First-principles data

* hexafluorobutadiene adsorbed on dried amorphous SiO2, with strained, exposed Si and 1.4 free OH per nm², molecular adsorbate, areal density 0.69 nm⁻²: HSE06-D3//r2SCAN+rVV10 (remark: the same calculation in r2SCAN+rVV10 missed its lab check; one small patch, and a learned potential made the glass; the surface is metastable, as it has a lower form; at best metastable, as a reacted form is lower in r2SCAN+rVV10) adsorption energy (negative if bound) -0.48 eV
* NH3/α-Al2O3(0001), hydroxylated (terminal OH: 5.1 nm⁻², bridging OH: 5.1 nm⁻²), molecular adsorbate, areal density 0.73 nm⁻²: RPBE-D3//r2SCAN+rVV10 (remark: not checked against measurements; at best metastable, as a reacted form is lower in r2SCAN+rVV10; a bond of the surface opens) adsorption energy (negative if bound) -1.03 eV